{"formula": "non-crystalline InGaZnO4", "case": "Ga atom (bonded to 4 O; 3.98 Å from the defect) at interstitial H (charge -1; as H on metal; nearest metals Zn at 1.7 Å, Ga at 1.7 Å, Ga at 3.1 Å, In at 3.4 Å and In at 3.4 Å)", "xc": "r2SCAN", "remark": "not checked against measurements; a learned potential made the glass; usually not the lowest form at this charge; includes a lasting rearrangement of the glass; without the cell's charged background, about 0.2 eV higher per unit of positive charge; with the core hole its sign may differ", "initial-state Ga 1s core-level binding energy shift relative to the Ga average in the defect-free film [eV]": 0.07, "ΔE_B(Ga 1s, initial state) with respect to the same site in the defect-free cell [eV]": -0.02}